DFT results

Calculations on a free-standing 3.07 nm thick (111) film of CoSi2 [Fm-3m] (30 atomic layers, both faces Si-terminated and cut 0.77 Å above the next Co layer, with 8.2 N atoms/nm² adsorbed in an ordered layer on the top face, 300 K, current along [10-1], by projection on atomic spheres) with r2SCAN meta-GGA (remark: the adsorbed layer is unstable against desorbing as molecules) yield a fraction of the ballistic conductance carried by layer 30 from the top (Si) of 1.9 %.
Calculations on an unsupported 0.57-nm-thick nanosheet with (110) faces, made of CuAl₂ [I4/mcm] (5 atomic layers, Al termination on both faces, as-cut d_12 = 1.35 Å to the subsurface Al layer, ordered F overlayer on the top face, coverage 4.9 atoms nm⁻², T = 300 K, I ∥ [001], atomic-sphere projection) with r2SCAN meta-GGA yield a fraction of the ballistic conductance carried by the adsorbed F atoms of 3.4 %, a fraction of the ballistic conductance carried by layer 1 from the top (Al) of 18.6 %, a fraction of the ballistic conductance carried by layer 2 from the top (Al) of 6.2 %, a fraction of the ballistic conductance carried by layer 3 from the top (Cu) of 41.7 %, a fraction of the ballistic conductance carried by layer 4 from the top (Al) of 8.4 % and a fraction of the ballistic conductance carried by layer 5 from the top (Al) of 21.8 %.
With r2SCAN meta-GGA, we obtain for an unsupported 0.64-nm-thick nanosheet with (100) faces, made of Mo₂N [I4₁/amd] (3 monolayers, 300 K, transport along [010], projected onto atomic spheres) a fraction of the ballistic conductance carried by layer 1 from the top (Mo/N) of 39.5 % and a fraction of the ballistic conductance carried by layer 2 from the top (Mo/N) of 21.0 %.
Calculations on an unsupported 0.67-nm-thick nanosheet with (010) faces, made of NiSi [Pnma] (4-atomic-layer slab, ordered O adsorption on the top side at 3.5 × 10¹⁴ atoms/cm², conduction along [100] at 300 K, site-projected within atomic spheres) with r2SCAN meta-GGA yield a fraction of the ballistic conductance carried by the adsorbed O atoms of 1.7 %, a fraction of the ballistic conductance carried by layer 1 from the top (Ni/Si) of 23.4 %, a fraction of the ballistic conductance carried by layer 2 from the top (Ni/Si) of 20.8 %, a fraction of the ballistic conductance carried by layer 3 from the top (Ni/Si) of 24.0 % and a fraction of the ballistic conductance carried by layer 4 from the top (Ni/Si) of 30.1 %.
Calculations on a free-standing 1.93 nm thick (001) film of Al3Ti [I4/mmm] (D022 structure, 9 atomic layers, both faces Al-terminated, 300 K, current along [010], by projection on atomic spheres) with r2SCAN meta-GGA yield a fraction of the ballistic conductance carried by layer 1 from the top (Al) of 2.8 %, a fraction of the ballistic conductance carried by layer 2 from the top (Al/Ti) of 19.7 %, a fraction of the ballistic conductance carried by layer 3 from the top (Al) of 1.9 %, a fraction of the ballistic conductance carried by layer 4 from the top (Al/Ti) of 24.3 % and a fraction of the ballistic conductance carried by layer 5 from the top (Al) of 2.6 %.
Calculations on a free-standing 1.72 nm thick (111) film of ZrN [Fm-3m] (13 atomic layers, both faces Zr-terminated, 300 K, current along [10-1], by projection on atomic spheres) with r2SCAN meta-GGA (remark: magnetic here, unlike the bulk, perhaps spuriously; functionals differ widely on its moments) yield a fraction of the ballistic conductance carried by layer 7 from the top (Zr) of 10.6 %.
Calculations on an unsupported 3.1-nm-thick nanosheet with (111) faces, made of Cu [Fm3̄m] (15 monolayers, 300 K, transport along [101̄], projected onto atomic spheres) with r2SCAN meta-GGA yield a relative contribution of atomic layer 1 from the top to the ballistic conductance of 6.9 %, a relative contribution of atomic layer 2 from the top to the ballistic conductance of 6.5 %, a relative contribution of atomic layer 3 from the top to the ballistic conductance of 6.7 %, a relative contribution of atomic layer 4 from the top to the ballistic conductance of 6.6 %, a relative contribution of atomic layer 5 from the top to the ballistic conductance of 6.7 % and a relative contribution of atomic layer 6 from the top to the ballistic conductance of 6.7 %.
With DFT (PBEsol), we obtain for an unsupported 0.71-nm-thick nanosheet with (100) faces, made of CoAl [Pm3̄m] (5-atomic-layer slab, Al termination on both surfaces, 300 K, current ∥ [010], atomic-sphere projection) a fraction of the ballistic conductance carried by layer 1 from the top (Al) of 4.7 %, a fraction of the ballistic conductance carried by layer 2 from the top (Co) of 44.4 % and a fraction of the ballistic conductance carried by layer 3 from the top (Al) of 1.9 %.
With r2SCAN meta-GGA, we obtain for an unsupported 0.44-nm-thick nanosheet with (110) faces, made of Au [Fm3̄m] (3 monolayers, 300 K, transport along [11̄0], projected onto atomic spheres) a relative contribution of atomic layer 1 from the top to the ballistic conductance of 32.7 % and a relative contribution of atomic layer 2 from the top to the ballistic conductance of 34.5 %.
Calculations on an unsupported 1.75-nm-thick nanosheet with (0001) faces, made of MoP [P6̄m2] (11 atomic layers thick, Mo-terminated top and bottom, top side covered with 5.5 ordered O adatoms per nm², current in the [112̄0] direction at 300 K, site-projected within atomic spheres) with r2SCAN meta-GGA yield a fraction of the ballistic conductance carried by layer 6 from the top (P) of 1.0 %, a fraction of the ballistic conductance carried by layer 7 from the top (Mo) of 13.2 %, a fraction of the ballistic conductance carried by layer 8 from the top (P) of 1.0 %, a fraction of the ballistic conductance carried by layer 9 from the top (Mo) of 18.6 %, a fraction of the ballistic conductance carried by layer 10 from the top (P) of 0.7 % and a fraction of the ballistic conductance carried by layer 11 from the top (Mo) of 18.6 %.
Calculations on an unsupported 1.83-nm-thick nanosheet with (100) faces, made of Nb [Im3̄m] (11 monolayers, 300 K, transport along [001], projected onto atomic spheres) with r2SCAN meta-GGA yield a relative contribution of atomic layer 1 from the top to the ballistic conductance of 7.5 %, a relative contribution of atomic layer 2 from the top to the ballistic conductance of 6.2 %, a relative contribution of atomic layer 3 from the top to the ballistic conductance of 8.6 %, a relative contribution of atomic layer 4 from the top to the ballistic conductance of 10.6 %, a relative contribution of atomic layer 5 from the top to the ballistic conductance of 11.2 % and a relative contribution of atomic layer 6 from the top to the ballistic conductance of 11.7 %.
With r2SCAN meta-GGA, we obtain for a freestanding NW (wire axis ∥ [111], D = 0.98 nm) of Ag [Fm3̄m] (31 atoms/cell, 300 K, I ∥ wire axis, site-projected within atomic spheres) a relative contribution of under-coordinated atoms to the ballistic conductance of 68.0 %.
Calculations on an unsupported 1.06-nm-thick nanosheet with (110) faces, made of IrAl [Pm3̄m] (5-atomic-layer slab, ordered N adsorption on the top side at 7.9 × 10¹⁴ atoms/cm², conduction along [001] at 300 K, site-projected within atomic spheres) with r2SCAN meta-GGA (remark: the adsorbed layer is unstable against desorbing as molecules) yield a fraction of the ballistic conductance carried by the adsorbed N atoms of 8.0 %, a fraction of the ballistic conductance carried by layer 1 from the top (Al/Ir) of 26.7 %, a fraction of the ballistic conductance carried by layer 2 from the top (Al/Ir) of 12.2 %, a fraction of the ballistic conductance carried by layer 3 from the top (Al/Ir) of 10.3 %, a fraction of the ballistic conductance carried by layer 4 from the top (Al/Ir) of 16.0 % and a fraction of the ballistic conductance carried by layer 5 from the top (Al/Ir) of 26.8 %.
Calculations on a free-standing 0.82 nm diameter [100] nanowire of RuAl [Pm-3m] (12 atoms per repeat, as Al6Ru6, 300 K, current along the wire, by projection on atomic spheres) with r2SCAN meta-GGA (remark: magnetic here, unlike the bulk, perhaps spuriously; functionals differ widely on its moments) yield a relative contribution of under-coordinated atoms to the ballistic conductance of 83.0 %.
Calculations on an unsupported 1.49-nm-thick nanosheet with (001) faces, made of TiSi₂ [Fddd] (a < b < c, 7 atomic layers thick, T = 300 K, transport along [11̄0], projected onto atomic spheres) with r2SCAN meta-GGA yield a fraction of the ballistic conductance carried by layer 7 from the top (Ti/Si) of 22.3 %.
With r2SCAN meta-GGA, we obtain for an unsupported 0.98-nm-thick nanosheet with (100) faces, made of PtAl [P2₁3] (8-atomic-layer slab, both surfaces Al/Pt-terminated and cut 0.92 Å above the next Al/Pt layer, T = 300 K, transport along the lower-conductance in-plane <100> direction, projected onto atomic spheres) a fraction of the ballistic conductance carried by layer 1 from the top (Al/Pt) of 14.9 %, a fraction of the ballistic conductance carried by layer 2 from the top (Al/Pt) of 14.6 %, a fraction of the ballistic conductance carried by layer 3 from the top (Al/Pt) of 9.5 %, a fraction of the ballistic conductance carried by layer 4 from the top (Al/Pt) of 11.1 %, a fraction of the ballistic conductance carried by layer 5 from the top (Al/Pt) of 10.3 % and a fraction of the ballistic conductance carried by layer 6 from the top (Al/Pt) of 10.3 %.
With r2SCAN meta-GGA, we obtain for an unsupported 0.68-nm-thick nanosheet with (110) faces, made of Ir [Fm3̄m] (5 monolayers, 300 K, transport along [11̄0], projected onto atomic spheres) (remark: magnetic here, unlike the bulk, perhaps spuriously; functionals differ widely on its moments) a relative contribution of atomic layer 1 from the top to the ballistic conductance of 22.5 %, a relative contribution of atomic layer 2 from the top to the ballistic conductance of 19.4 % and a relative contribution of atomic layer 3 from the top to the ballistic conductance of 16.3 %.
Calculations on an unsupported 0.68-nm-thick nanosheet with (100) faces, made of Mo₃Al [Pm3̄n] (projected on atom-centered spheres, transport at 300 K along the in-plane <100> axis of higher resistivity, slab of 5 atomic layers ending in Al/Mo planes on both sides) with r2SCAN meta-GGA (remark: magnetic here, unlike the bulk, perhaps spuriously; functionals differ widely on its moments) yield a fraction of the ballistic conductance carried by layer 1 from the top (Al/Mo) of 28.7 %, a fraction of the ballistic conductance carried by layer 2 from the top (Mo) of 13.6 % and a fraction of the ballistic conductance carried by layer 3 from the top (Al/Mo) of 15.5 %.
Calculations on a free-standing 2.16 nm diameter [100] nanowire of Al3Sc [Pm-3m] (88 atoms per repeat, as Al66Sc22, 300 K, current along the wire, by projection on atomic spheres) with r2SCAN meta-GGA (remark: the k-mesh may miscount a channel) yield a relative contribution of under-coordinated atoms to the ballistic conductance of 47.0 %.
Calculations on an unsupported 0.48-nm-thick nanosheet with (100) faces, made of W [Im3̄m] (3 monolayers, 300 K, transport along [001], projected onto atomic spheres) with r2SCAN meta-GGA (remark: magnetic here, unlike the bulk, perhaps spuriously; functionals differ widely on its moments) yield a relative contribution of atomic layer 1 from the top to the ballistic conductance of 41.8 % and a relative contribution of atomic layer 2 from the top to the ballistic conductance of 16.4 %.
With r2SCAN meta-GGA, we obtain for an unsupported 1.17-nm-thick nanosheet with (112̄0) faces, made of TaN [P6̄m2] (8 monolayers, 300 K, transport along [0001], projected onto atomic spheres) (remark: magnetic here, unlike the bulk, perhaps spuriously; functionals differ widely on its moments; another spin state competes) a fraction of the ballistic conductance carried by layer 7 from the top (Ta/N) of 13.1 % and a fraction of the ballistic conductance carried by layer 8 from the top (Ta/N) of 27.7 %.
With r2SCAN meta-GGA, we obtain for an unsupported 3.13-nm-thick nanosheet with (001) faces, made of MoSi₂ [I4/mmm] (24 atomic layers thick, Si surface and Mo subsurface layers 1.29 Å apart on each side before relaxation, [010] transport at 300 K, resolved by projection onto atom-centered spheres) a fraction of the ballistic conductance carried by layer 7 from the top (Si) of 0.5 %, a fraction of the ballistic conductance carried by layer 8 from the top (Mo) of 7.0 %, a fraction of the ballistic conductance carried by layer 9 from the top (Si) of 0.5 %, a fraction of the ballistic conductance carried by layer 10 from the top (Si) of 0.6 %, a fraction of the ballistic conductance carried by layer 11 from the top (Mo) of 6.9 % and a fraction of the ballistic conductance carried by layer 12 from the top (Si) of 0.6 %.
With r2SCAN meta-GGA, we obtain for an unsupported 0.88-nm-thick nanosheet with (100) faces, made of CoSi [P2₁3] (16-atomic-layer slab, both surfaces Co/Si-terminated and cut 0.87 Å above the next Co/Si layer, T = 300 K, transport along the lower-conductance in-plane <100> direction, projected onto atomic spheres) (remark: magnetic here, unlike the bulk, perhaps spuriously; functionals differ widely on its moments) a fraction of the ballistic conductance carried by layer 7 from the top (Si) of 0.8 %, a fraction of the ballistic conductance carried by layer 8 from the top (Co) of 9.9 %, a fraction of the ballistic conductance carried by layer 9 from the top (Co) of 9.1 %, a fraction of the ballistic conductance carried by layer 10 from the top (Si) of 0.9 %, a fraction of the ballistic conductance carried by layer 11 from the top (Si) of 0.6 % and a fraction of the ballistic conductance carried by layer 12 from the top (Co) of 9.8 %.
With r2SCAN meta-GGA, we obtain for a freestanding NW (wire axis ∥ [001], D = 0.59 nm) of IrSi [Pnma] (12-atom Ir₆Si₆ repeat unit, axial transport at 300 K, atomic-sphere projection) (remark: partly reconstructed from the ideal cut; magnetic here, unlike the bulk, perhaps spuriously; its moments gain little, and may vanish with more k-points) a relative contribution of under-coordinated atoms to the ballistic conductance of 99.0 %.